{"formula": "LiZn2GaS4", "sg": "I-42m", "xc": "optB88-vdW", "enthalpy of formation [eV/atom]": -1.06}
{"formula": "NbLiCu4", "sg": "F-43m", "xc": "DFT-HSE06", "enthalpy of formation [eV/atom]": 0.23}
{"formula": "Cd3Be2SSe4", "sg": "R3m", "xc": "SevenNet-l3i5 (machine-learned potential)", "enthalpy of formation [eV/atom]": -0.61}
{"formula": "Li3Lu2ScPt3Pb3", "sg": "Imm2", "xc": "PET-OMAD-S (machine-learned potential)", "enthalpy of formation [eV/atom]": -0.70}
{"formula": "CaPd2GeSi", "sg": "I4mm", "xc": "DFT-HSE06", "remark": "doubtful: it includes the strain energy of another functional's geometry", "enthalpy of formation [eV/atom]": -0.83}
{"formula": "Y5AsSb4", "sg": "I4/mmm", "xc": "MS-PBEl", "remark": "doubtful: it includes the strain energy of another functional's geometry", "enthalpy of formation [eV/atom]": -1.27}
{"formula": "Y2ZnNiB2N2", "sg": "P-4m2", "xc": "WC", "remark": "doubtful: it includes the strain energy of another functional's geometry", "enthalpy of formation [eV/atom]": -1.07}
{"formula": "NbFeCoSi", "sg": "F-43m", "xc": "DFT-r2SCAN", "enthalpy of formation [eV/atom]": -0.35}
{"formula": "CdZn5S6", "sg": "R3m", "xc": "optB86b-vdW", "enthalpy of formation [eV/atom]": -0.86}
{"formula": "Hf2Ir", "sg": "I4/mmm", "xc": "optPBE-vdW", "enthalpy of formation [eV/atom]": -0.70}
{"formula": "Ca4La3YZn4", "sg": "Cm", "xc": "DFT-PBEsol", "remark": "doubtful: it relaxed to a cell whose proportions differ from the given one's by over 8%", "enthalpy of formation [eV/atom]": -0.15}
{"formula": "Al5N2As3", "sg": "Imm2", "xc": "DFT-HSE06", "remark": "doubtful: it includes the strain energy of another functional's geometry", "enthalpy of formation [eV/atom]": -0.70}
{"formula": "Mg2CdO3", "sg": "Immm", "xc": "DFT-PBEsol", "enthalpy of formation [eV/atom]": -2.14}
{"formula": "Mg3GaO", "sg": "Pm-3m", "xc": "SevenNet-l3i5 (machine-learned potential)", "enthalpy of formation [eV/atom]": -1.03}
{"formula": "Ti2Pt2GeSi", "sg": "R3m", "xc": "AM05", "remark": "doubtful: it includes the strain energy of another functional's geometry", "enthalpy of formation [eV/atom]": -0.92}
{"formula": "InAl3O6", "sg": "Cm", "xc": "DFT (LDA)", "remark": "doubtful: it includes the strain energy of another functional's geometry", "enthalpy of formation [eV/atom]": -2.92}
{"formula": "CaLu2AlO", "sg": "P4/mmm", "xc": "DFT-PBEsol", "enthalpy of formation [eV/atom]": -1.32}
{"formula": "ZrNbMo4", "sg": "P-3m1", "xc": "PET-OMat-S (machine-learned potential)", "enthalpy of formation [eV/atom]": 0.00}
{"formula": "Cu3Ti", "sg": "Fm-3m", "xc": "OFR2", "enthalpy of formation [eV/atom]": -0.07}
{"formula": "CaCu2SiSe4", "sg": "I-42m", "xc": "DFT-HSE06", "enthalpy of formation [eV/atom]": -0.84}
{"formula": "Nb4TeS", "sg": "Imma", "xc": "rev-vdW-DF2", "remark": "doubtful: it includes the strain energy of another functional's geometry", "enthalpy of formation [eV/atom]": -0.52}
{"formula": "RuCoNi2Si8", "sg": "P4/mmm", "xc": "DFT-PBEsol", "enthalpy of formation [eV/atom]": -0.49}
{"formula": "CaScZn4", "sg": "Pmmm", "xc": "PET-OMat-S (machine-learned potential)", "enthalpy of formation [eV/atom]": -0.30}
{"formula": "La2NbAsO8", "sg": "I-4m2", "xc": "MACE-MPA-0+D3(BJ) (machine-learned potential)", "enthalpy of formation [eV/atom]": -2.91}
{"formula": "ZrTiSi2", "sg": "Pmn21", "xc": "DFT (LDA)", "remark": "doubtful: it includes the strain energy of another functional's geometry", "enthalpy of formation [eV/atom]": -0.91}
{"formula": "Sc9Ni2Pd", "sg": "Immm", "xc": "optB88-vdW", "enthalpy of formation [eV/atom]": -0.32}
{"formula": "Ti2HfMo2", "sg": "R-3m", "xc": "DFT-PBEsol", "enthalpy of formation [eV/atom]": -0.10}
{"formula": "Co2Ni2GePb", "sg": "P4mm", "xc": "DFT (LDA)", "remark": "doubtful: it includes the strain energy of another functional's geometry", "enthalpy of formation [eV/atom]": 0.13}
{"formula": "Sn7S2SeTe4", "sg": "R3m", "xc": "DFT (LDA)", "enthalpy of formation [eV/atom]": -0.32}
{"formula": "Cu3Al2", "sg": "I4/mmm", "xc": "DFT (LDA)", "remark": "doubtful: it includes the strain energy of another functional's geometry", "enthalpy of formation [eV/atom]": -0.21, "observed": "Cu3Al2 (phase not stated): formation enthalpy -26.2 kcal/mol (298 K)"}
{"formula": "Sc2AsPO6", "sg": "R3m", "xc": "optB88-vdW", "enthalpy of formation [eV/atom]": -2.69}
{"formula": "MgBeSn2As4", "sg": "I-4", "xc": "DFT-PBEsol", "enthalpy of formation [eV/atom]": -0.19}